First-principles data

According to DFT (PBE), the hafnium zirconium titanium nitride HfZrTi2N2 (space group No. 6) (1 + 1 superlattice) has a DOS near EF (about ±0.4 eV) of 0.520 states/eV per atom.
At the rev-vdW-DF2 level, TiSeS (space group P-3m1) (4 + 4 superlattice) (remark: doubtful) shows a DOS near EF (about ±0.4 eV) of 0.282 states/eV per atom.
At the DFT (PBE) level, PdPtTe2Se2 (space group P3m1) (1 + 1 superlattice) shows a DOS near EF (about ±0.4 eV) of 0.387 states/eV per atom.
At the DFT (PBEsol) level, PbSiGe2 (space group No. 160) shows a DOS near EF (about ±0.4 eV) of 0.171 states/eV per atom.
According to PBE+D3(BJ), PtSTe (space group P3m1) has a DOS near EF (about ±0.4 eV) of 0.271 states/eV per atom.
At the DFT (PBEsol) level, Ta2MoWCN (space group No. 10) (2 + 2 superlattice) shows a DOS near EF (about ±0.4 eV) of 0.450 states/eV per atom.
At the PBE+D3(BJ) level, InBNSb (space group No. 160) shows a DOS near EF (about ±0.4 eV) of 0.123 states/eV per atom.
At the revPBE level, face-centered cubic Pd (remark: doubtful) shows a DOS near EF (about ±0.4 eV) of 1.711 states/eV per atom.
According to DFT (PBEsol), TaNbTiCN2 (space group No. 1) (2 + 2 superlattice) has a DOS near EF (about ±0.4 eV) of 0.421 states/eV per atom.
According to DFT (PBE), intermetallic Ni6FePt (space group No. 225) (1 + 1 superlattice) has a DOS near EF (about ±0.4 eV) of 1.204 states/eV per atom, a spin polarization near the Fermi level of -59.94 % and a largest local magnetic moment (spin contribution) of 3.021 Bohr magnetons.
At the DFT (PBE) level, ordered Zr0.5Ti0.5 (space group No. 187) (3 + 3 superlattice) shows a DOS near EF (about ±0.4 eV) of 1.195 states/eV per atom.
According to DFT (PBEsol), Ta2Mo2CN (space group No. 10) has a DOS near EF (about ±0.4 eV) of 0.476 states/eV per atom.
At the DFT (PBE) level, rhombohedral Sb (space group R-3m) (remark: doubtful: the k-mesh, or the interpolation on it, may be too coarse) shows a DOS near EF (about ±0.4 eV) of 0.170 states/eV per atom.
At the DFT (PBE) level, intermetallic Cu6GaSn (space group No. 164) (2 + 2 superlattice) shows a DOS near EF (about ±0.4 eV) of 0.300 states/eV per atom.
According to DFT (LDA), the cobalt iron silicide Co2FeSi (space group No. 225) (remark: doubtful) has a DOS near EF (about ±0.4 eV) of 0.879 states/eV per atom and a spin polarization near the Fermi level of -50.17 %.
According to DFT (PBE), the yttrium tantalum silicide YTaSi2 (space group No. 26) has a DOS near EF (about ±0.4 eV) of 0.339 states/eV per atom.
At the DFT (PBEsol) level, In4N2SbAs (space group Pmm2) (2 + 2 superlattice) shows a DOS near EF (about ±0.4 eV) of 0.279 states/eV per atom.
According to DFT (PBEsol), BaSrNbTiO6 (space group P4mm) (1 + 1 superlattice) has a DOS near EF (about ±0.4 eV) of 0.197 states/eV per atom.
At the DFT (PBEsol) level, intermetallic MnFe6Co (space group No. 38) shows a DOS near EF (about ±0.4 eV) of 1.026 states/eV per atom, a spin polarization near the Fermi level of 33.49 % and a largest local magnetic moment (spin contribution) of 2.324 Bohr magnetons.
According to rSCAN, V3Ni (space group Pm-3n) (remark: doubtful) has a DOS near EF (about ±0.4 eV) of 1.169 states/eV per atom.
According to DFT (PBE), the hafnium molybdenum tungsten nitride Hf2MoWN4 (space group No. 187) (2 + 2 superlattice) has a DOS near EF (about ±0.4 eV) of 0.447 states/eV per atom.
According to PBE+D3(BJ), HfTiSe2TeS (space group P3m1) (1 + 1 superlattice) (remark: doubtful) has a DOS near EF (about ±0.4 eV) of 0.261 states/eV per atom.
At the AM05 level, TiNbSiGe (space group No. 25) shows a DOS near EF (about ±0.4 eV) of 0.576 states/eV per atom.
According to DFT (LDA), NbMoSSeTe2 (space group No. 156) (1 + 1 superlattice) (remark: doubtful) has a DOS near EF (about ±0.4 eV) of 0.477 states/eV per atom.
At the DFT (PBE) level, intermetallic ScAg2Mg (space group No. 225) shows a DOS near EF (about ±0.4 eV) of 0.644 states/eV per atom.
According to DFT (PBE), the zirconium niobium nitride ZrNbN2 (space group No. 123) has a DOS near EF (about ±0.4 eV) of 0.450 states/eV per atom.
At the PBE+D3(BJ) level, TiMoSe2S2 (space group No. 187) (2 + 2 superlattice) shows a DOS near EF (about ±0.4 eV) of 0.272 states/eV per atom.
At the DFT (PBEsol) level, CoNiSi2Ge2 (space group R3m) (2 + 2 superlattice) (remark: doubtful: the average over energy may be far from the value at the Fermi level itself, and can even change the other way) shows a DOS near EF (about ±0.4 eV) of 0.268 states/eV per atom.
According to PW91, Co2Pd2GeSi3 (space group No. 6) has a DOS near EF (about ±0.4 eV) of 0.311 states/eV per atom.
At the DFT (PBEsol) level, hcp Co (remark: doubtful) shows a DOS near EF (about ±0.4 eV) of 0.992 states/eV per atom and a spin polarization near the Fermi level of -44.45 %.
At the DFT (PBEsol) level, K2TlInO2Se2 (space group Pmm2) (2 + 2 superlattice) shows a DOS near EF (about ±0.4 eV) of 0.205 states/eV per atom.
At the DFT (PBE) level, the palladium cobalt silicide PdCoSi2 (space group No. 26) shows a DOS near EF (about ±0.4 eV) of 0.319 states/eV per atom.